Computed values

Within derived from G0W0@HSE06, K3SeS2 in P-62m, No. 189 (start: HSE06) is found to have a G0W0 correction to the HSE06 band gap of 1.64 eV.

Ba2ZnH6 in C2, No. 5 (start: HSE06) was studied in derived from G0W0@HSE06, where its G0W0 correction to the HSE06 band gap equals 1.23 eV.

Within derived from G0W0@HSE06, BaNH (barium imide) in I4mm, No. 107 is found to have a G0W0 correction to the HSE06 band gap of 0.78 eV.

Ba2OTe in P4/nmm, No. 129 was studied in derived from G0W0@HSE06, where its G0W0 correction to the HSE06 band gap equals 0.84 eV.

Within derived from G0W0@HSE06, KLuZnSe3 in Cmcm, No. 63 is found to have a G0W0 correction to the HSE06 band gap of 0.90 eV.

Within derived from G0W0@HSE06, Ba2MgH6 in P-3m1 (start: HSE06) is found to have a G0W0 correction to the HSE06 band gap of 1.23 eV.

CsAuSe in Cmcm was studied in derived from G0W0@HSE06, where its G0W0 correction to the HSE06 band gap equals 0.94 eV.

CsBaPoF in P4/nmm (start: HSE06) was studied in derived from G0W0@HSE06, where its G0W0 correction to the HSE06 band gap equals 0.83 eV.

Ca3SbCl3 in Pm-3m was studied in derived from G0W0@HSE06, where its G0W0 correction to the HSE06 band gap equals 1.31 eV.

Within derived from G0W0@HSE06, CsKH2 in R-3m, No. 166 (start: HSE06) is found to have a G0W0 correction to the HSE06 band gap of 1.82 eV.

CsH3 in R3m (start: HSE06) was studied in derived from G0W0@HSE06, where its G0W0 correction to the HSE06 band gap equals 1.63 eV.

Within derived from G0W0@HSE06, KGaH2 in Cmcm is found to have a G0W0 correction to the HSE06 band gap of 0.68 eV.